Calculated properties

## H-passivated Ge(100)-(2×1), each dimer atom bonded to one H, reaction Ge-H* + HfCl4 → Ge-Cl* + HfHCl3 (ligand's swap with surface hydrogen), cell cross-section 1.28 nm² parallel to the surface
RPBE//r²SCAN+rVV10 results
remark: not checked against measurements
precursor-state adsorption energy before reaction (negative = bound): 0.51 eV
ΔE_rxn from the separated reactants to the separated products: 1.26 eV
energy of the adsorbed products relative to the separated reactants, before desorption: 1.42 eV
energy of desorption of the gaseous product: -0.16 eV

## the gas-phase dissociative ionization e⁻ + InMe3(py) → InMe2(py)⁺ + CH3 + 2 e⁻, py: pyridine
PBE0-D3(BJ)//ωB97X-D3(BJ) results
remark: not checked against measurements
minimum energy thermochemically required for the reaction at 0 K: 7.41 eV

## SiO2, recoiling Si atom, α-quartz type, PKA coordinated by 4 O, 180-atom supercell, 0 K, recoil direction [0.5 0.5 -1 -0.51], 36° from the direction to a bonded neighbor, impact parameter 0.7 Å with the O atom 3.4 Å ahead, PKA energy 39.1 eV, single trajectory
r2SCAN results
remark: not checked against measurements
trajectory's peak potential energy above that of the defect-free crystal: 30.09 eV

## substitutional Sb on the Si sublattice at the Σ5 (310)/[001] STGB in fluorite NiSi2, area per solute atom of 0.92 nm²
PBEsol results
remark: not checked against measurements
solute binding energy at the most stable site relative to a substitutional site in bulk NiSi2, negative if bound: -1.16 eV

## hydroxylated m-ZrO2(-111) with 4.5 bridging OH/nm², reaction O-H* + Ru(EtCp)2 → O-Ru(EtCp)* + EtCpH (Ru(EtCp)2 = bis(ethylcyclopentadienyl)ruthenium) at a full inhibitor layer of acetylacetone (enol) (bound by Hacac + OH* → C5H7O2* + H2O; 3.0 per nm²), less one molecule per cell,, cell footprint 1.33 nm², gas pressure set to 10 Pa
transition-state theory on HSE06-D3(BJ)//r²SCAN+rVV10 results
remark: not checked against measurements; no saddle was found; the products lie above the transition state; the reference layer relaxed to a lower form; with estimated vibrations
log10 of the net rate per site in s⁻¹ at 150 °C, ignoring competing reactions: -17.2
log10 of the net rate per site in s⁻¹ at 250 °C, ignoring competing reactions: -14.2
log10 of the net rate per site in s⁻¹ at 350 °C, ignoring competing reactions: -12.2

## alpha-GaN, Cd(Ga), q = -1, without phonon-carrier scattering, orientational average
PBEsol (partly with r²SCAN force constants) + T-matrix and Boltzmann transport results
remark: the same calculation in r2SCAN missed its lab check on dopants that give free carriers; the defect's scattering is probably a little low
defect density required to reduce the lattice thermal conductivity by 10% at 300 K: 6.6e+18 cm⁻³
defect density required to reduce the lattice thermal conductivity by 50% at 300 K: 1.1e+20 cm⁻³

## pentane-2,4-dionate on the Ru(0001) surface, 1.02 nm² cell, acac: acetylacetonate
RPBE//rev-vdW-DF2 results
remark: not checked against measurements
average formation energy ΔE_form per adsorbed species at 1.0 adsorbates/nm², with gaseous CH4, H2O and H2 as references: 6.27 eV
average formation energy ΔE_form per adsorbed species at 2.0 adsorbates/nm², with gaseous CH4, H2O and H2 as references: 6.55 eV
average formation energy ΔE_form per adsorbed species at 2.9 adsorbates/nm², with gaseous CH4, H2O and H2 as references: 6.65 eV
average formation energy ΔE_form per adsorbed species at 3.9 adsorbates/nm², with gaseous CH4, H2O and H2 as references: 7.16 eV
average formation energy ΔE_form per adsorbed species at 4.9 adsorbates/nm², with gaseous CH4, H2O and H2 as references: 7.29 eV

## amorphous In-Ga-Zn oxide (In:Ga:Zn = 3:1:2), In atom (neighbours O at 2.05, 2.14 and 2.15 Å; H at 1.80 and 2.18 Å; nearest metal Zn at 3.25 Å; 1.8 Å from the defect) at an O vacancy holding two H (charge 0; as two H on metals; the missing O was bonded to 2 In and 1 Ga; nearest metals In at 1.8 Å, Ga at 2.1 Å, In at 2.4 Å, Ga at 3.1 Å and Zn at 3.4 Å)
r2SCAN results
remark: not checked against measurements; a learned potential made the glass; includes a lasting rearrangement of the glass; with the core hole its sign may differ
initial-state chemical shift of the In 1s binding energy from its mean in the defect-free film: 0.36 eV
initial-state chemical shift of the In 1s XPS binding energy from the same atom's defect-free value: 0.22 eV

## gas-phase reaction Co2(CO)8 → Co2(CO)7 + CO
PBE0-D3(BJ) results
remark: not checked against measurements; a ground state's spin is unsure
enthalpy of reaction at 298 K: 73.7 kJ mol⁻¹
entropy change on reaction at a temperature of 298 K and a pressure of 1 bar: 191 J/(mol K)

## ScF3(100) (6-fold coordinated site), reaction Sc(acac)2* + F* + Sn(acac)2(g) → Sc(acac)3* + SnF(acac)(g) at a top Sc atom (originally bonded to 6 F), simulation cell with a 1.62 nm² cross-section parallel to the surface
rev-vdW-DF2//r²SCAN+rVV10 results
remark: not checked against measurements; a state may be metastable; crowded by its periodic images
ΔE_rxn for the ligand-uptake step: 1.06 eV

## Si-I, O(i)-H(i), charge 0, spin 1/2, about Cs symmetry, nucleus: Si with 1 H at 1.56 Å, 1 O at 1.62 Å and 2 Si at 2.30 Å, 3.02 Å from the atom with the most spin
HSE06 results
remark: this charge is never the stable one; probably depends on the cell's size; the isotropic part lacks core polarization
²⁹Si Fermi contact term: -89.8 MHz
anisotropic ²⁹Si hyperfine constant b (A∥ = a + 2b): -12.4 MHz

## Rh(acac)(CO)2 adsorbed on Rh(111) precovered with 5.7 NH per nm², 1.57 nm² cell, acac: acetylacetonate
optB88-vdW//rev-vdW-DF2 results
remark: the same calculation in rev-vdW-DF2 missed its lab check on clean surfaces
adsorption energy ΔE_ads (exothermic negative): -2.53 eV
shift in adsorption energy vs. the clean surface (positive if weaker): 0.74 eV

## aqueous-phase conversion of [Ga(H2O)6]³⁺ to [Ga(HCO3)(OH)(H2O)4]⁺ by uptake of CO3²⁻ and loss of H2O, ligand, in any protonation state: carbonate
ωB97M-V/SMD//B3LYP-D4 with 12 explicit outer waters plus a DLPNO-CCSD(T) correction found without them results
remark: the same calculation in ωB97M-V/SMD missed its lab check; the method's mean absolute error on like measurements is 2.3 log units
log₁₀ K_bind (25 °C): 12.9

## oxygen interstitial (O_i) in a-In-Ga-Zn-O with In:Ga:Zn = 2:1:3, at a site where it rests at charge 0 as a peroxide ion, with O bonded to Zn at 1.99 Å, Zn at 2.01 Å, Zn at 2.41 Å, and O bonded to Zn at 2.05 Å, Zn at 2.18 Å, In at 2.27 Å
HSE06 (relaxed in HSE06) results
remark: a learned potential made the glass; not checked against measurements, and a related check on crystals missed; one site in one model; includes a lasting rearrangement of the glass
(-1/0) level's depth below the conduction band minimum: 0.29 eV
(-2/-1) level's depth below the conduction band minimum: 0.83 eV
(-2/0) level relative to the valence band maximum: 1.62 eV
(-1/0) level relative to the valence band maximum: 1.89 eV
(-2/-1) level relative to the valence band maximum: 1.35 eV

## amorphous-phase InGaZnO4, In atom (bonded to 6 O; 3.83 Å from the defect) at an O vacancy holding one H (charge +1; as H on metal; the missing O was bonded to 1 In, 1 Ga and 2 Zn; nearest metals Ga at 2.0 Å, Zn at 2.2 Å, Zn at 2.4 Å, In at 3.0 Å and Ga at 3.1 Å)
r2SCAN results
remark: such values missed their lab check, which had only other elements; a learned potential made the glass
C_Q(¹¹⁵In): 163 MHz
EFG tensor asymmetry: 0.86

## TaI5 + BH3 → TaHI4 + BH2I (gas-phase ligand exchange)
collision-limit rate theory on ωB97M-V//ωB97X-D3(BJ) results
remark: not checked against measurements; no saddle was found, and the real rate may be far lower; one step's saddle wasn't found in DFT
log10 of the upper-bound bimolecular rate constant in cm³/(molecule·s) at 100 °C (high-pressure limit): -10.3
log10 of the upper-bound bimolecular rate constant in cm³/(molecule·s) at 200 °C (high-pressure limit): -9.8
log10 of the upper-bound bimolecular rate constant in cm³/(molecule·s) at 300 °C (high-pressure limit): -9.6
log10 of the upper-bound bimolecular rate constant in cm³/(molecule·s) at 400 °C (high-pressure limit): -9.4

## δ-HfN
RPBE results
remark: not checked against measurements
Sharvin conductance per unit area through the (001) plane: 1.04 ×10¹⁵ S/m²
Sharvin conductance per unit area through the (110) plane: 1.13 ×10¹⁵ S/m²
Sharvin conductance per unit area through the (111) plane: 1.16 ×10¹⁵ S/m²
orientation-averaged ballistic conductance per unit area: 1.12 ×10¹⁵ S/m²

## a-Al2O3 between two Mo(110) contacts (6.2 extra O/nm²), Al atom (bonded to 5 O at 1.77 to 1.97 Å; 5.0 Å into the amorphous Al2O3 from the electrode's outer plane) in a stack
r2SCAN results
remark: one small model of the interface; the stack has a lower, rebuilt form
ground-state Bader charge of Al: 2.59 e
screening charge (electrons gained) on the core-hole atom in bands within roughly 1 eV of EF: 0.01

## bare TiN (100) substrate, surface Ti atom (bonded to 5 N, and to F of the adsorbate; 0.1 Å above the adsorbate-free surface's top heavy atom; one of 2 alike) beside reacted XeF2 (split into Xe (on Ti) and 2 × F (on Ti)), 0.86 nm⁻² coverage
RPBE ΔSCF on r²SCAN+rVV10 geometries results
remark: its lab check passed, but had no case like this; its calibration, in a metal, may not carry over; other products may be lower
Ti 2p3/2 BE (vs. EF, one-point calibration to experiment): 455.57 eV

## a-InGaZnO (In:Ga:Zn = 1:4:1), O atom (bonded to 1 In and 2 Ga; 2.44 Å from the defect) at interstitial H (charge +1; as a hydroxyl; nearest metals Ga at 2.5 Å, Zn at 2.5 Å, In at 3.0 Å, Ga at 3.4 Å and In at 3.4 Å)
r2SCAN results
remark: not checked against measurements; a learned potential made the glass; without the cell's charged background, about 0.2 eV higher per unit of positive charge; with the core hole its sign may differ
initial-state chemical shift of the O 1s binding energy from its mean in the defect-free film: 0.29 eV
initial-state chemical shift of the O 1s XPS binding energy from the same atom's defect-free value: 0.04 eV

## bixbyite In2O3 [#206], S(O), charge +1, spin 1/2, about C1 symmetry, nucleus: In with 5 O at 2.08 to 2.34 Å and 1 S at 2.36 Å, 2.36 Å from the atom with the most spin
DD-PBE0 on HSE06 geometries results
remark: this charge is never the stable one; the isotropic part lacks core polarization
¹¹⁵In isotropic hyperfine constant: -37.4 MHz
axial hyperfine parameter b for indium-115 (with A∥ = a + 2b): 4.24 MHz

## F-substituted anatase TiO2(101), with 5.2 O/nm² of the initially bare surface replaced by 2 F per O, reaction O(surface) + 2 HF(g) → 2 F(surface) + H2O(g), simulation cell with a 1.16 nm² cross-section parallel to the surface
HSE06//r²SCAN+rVV10 results
remark: not checked against measurements
cumulative average reaction energy up to this coverage, starting from zero: -1.30 eV
avg. reaction energy, initial coverage 3.4 nm⁻², final coverage as stated: -1.26 eV

## Si0.5Ge0.5(100)-(2×1), with one H on each dimer atom, etch step H2O2(g) → H2O (near the surface, with no covalent bond to it) + O (on its neighbour Si and the site's own Ge), with the surface's Si-Ge (the named bond) parted (the first reaction of H2O2 near the Ge-Si dimer bond of (*Ge)2(*SiH)GeH), 1.22 nm² cell
RPBE//r²SCAN+rVV10 results
remark: not checked against measurements; one random arrangement of the alloy
adsorption energy of the unreacted molecule (negative = exothermic): 0.09 eV
energy change from the separated reactants to the product: -3.95 eV

## Na2CdPb [#216], structure optimized with r2SCAN
PBEsol results
product of bulk resistivity and electron mean free path, ρ₀λ, for constant mean free path: 39.1 ×10⁻¹⁶ Ω m²

## Ti-site-substituted SrTiO3 in the perovskite structure (6 Zr per 8 f.u.), single quasirandom supercell with P21 symmetry at zero stress, pseudocubic axes a, b, c from shortest to longest
PBEsol results
remark: the same calculation in r2SCAN+rVV10 missed its lab check; the cell is polar, so this may be a frozen ferroelectric's response; omits the quantum motion that keeps real SrTiO3 non-polar
a-axis soft-mode frequency: 101 cm^-1
soft-mode wavenumber along b: 118 cm^-1
soft-mode frequency along the c axis: 81 cm^-1
fraction of the a-axis ionic permittivity due to the soft mode: 0.15
soft-mode share of the b-axis lattice permittivity: 0.12
fraction of the c-axis ionic permittivity due to the soft mode: 0.11

## magnesium–potassium neutral-atom pair in isolation, state: lowest found, energy reference: free atoms
scalar-relativistic PBE0 results
remark: not checked against measurements
two-body interaction energy at 1.5 Å separation: 13.11 eV
two-body interaction energy at 1.6 Å separation: 9.773 eV
two-body interaction energy at 1.8 Å separation: 5.843 eV
two-body interaction energy at 2 Å separation: 3.750 eV
two-body interaction energy at 2.2 Å separation: 2.485 eV
two-body interaction energy at 2.4 Å separation: 1.651 eV

## amorphous In-Ga-Zn oxide (In:Ga:Zn = 2:2:1), O atom (bonded to 1 In, 1 Ga and 2 Zn; 3.74 Å from the defect) at interstitial H (charge -1; as a hydroxyl; nearest metals Ga at 2.4 Å, In at 2.4 Å, Zn at 2.5 Å, Zn at 2.7 Å and In at 3.1 Å)
LAK on r²SCAN geometries results
remark: such values missed their lab check; a learned potential made the glass; metals trap two of the electrons, and in HSE06 such forms are almost never as stable as charge +1; includes a lasting rearrangement of the glass
electric quadrupole coupling constant C_Q of the O-17 nucleus: -3.44 MHz

## baddeleyite-type HfO2, Cr(i)
r2SCAN results
remark: a lower state may be missing
unpaired-spin count for q = +5: 1
unpaired-spin count for q = +4: 2
unpaired-spin count for q = +3: 3
unpaired-spin count for q = +2: 4
unpaired-spin count for q = +1: 3
unpaired-spin count for q = 0: 2

## Al(N(CH3)2)3* + CuI* → Al(N(CH3)2)3I* + Cu* on the Al-terminated θ-CuAl2(001) surface
harmonic transition-state theory on r²SCAN+rVV10//rev-vdW-DF2 results
remark: the same calculation in rev-vdW-DF2 missed its lab check on barriers; the surface itself rearranges; the saddle is only one stage's, and another may be higher; DFT didn't follow the whole path
log10 of the backward rate constant in site⁻¹ s⁻¹ at 300 °C and unit coverages: 0.5

## lanthanum- and titanium-doped Pca2_1 HfO2 with the two dopants on 12.5% and 6.25% of the cation sites respectively and 3.12% of the O sites vacant for charge compensation, zero stress, single Hf26La4Ti2O62 SQS, single domain, axis 1 ∥ long axis, axis 3 ∥ P (fluorite reference)
PBEsol results
remark: not checked against measurements; the polar phase is strongly distorted
elastic stiffness C11: 249 GPa
elastic stiffness C22: 338 GPa
elastic stiffness C33: 324 GPa
elastic stiffness C23: 130 GPa
elastic stiffness C13: 75 GPa
elastic stiffness C12: 118 GPa

## amorphous In-Ga-Zn oxide (In:Ga:Zn = 1:3:2), O atom (bonded to 3 In and 1 Ga at 1.92 to 2.47 Å), defect-free, quenched sample 1
r2SCAN results
remark: such values missed their lab check; a learned potential made the glass
electric quadrupole coupling constant C_Q of the O-17 nucleus: 2.43 MHz
EFG tensor asymmetry: 0.85

## zinc blende GaP, La(Ga), with 1 × 10²⁰ cm⁻³ of charge-neutral defects
r²SCAN + T-matrix and Boltzmann transport results
remark: this method missed its lab check; rough, as an atom is too loosely held to be harmonic
300 K lattice thermal conductivity with phonon MFPs boundary-limited to 20 nm: 5.96 W/m-K
300 K lattice thermal conductivity with phonon MFPs boundary-limited to 100 nm: 11.9 W/m-K
300 K lattice thermal conductivity with phonon MFPs boundary-limited to 1000 nm: 18.4 W/m-K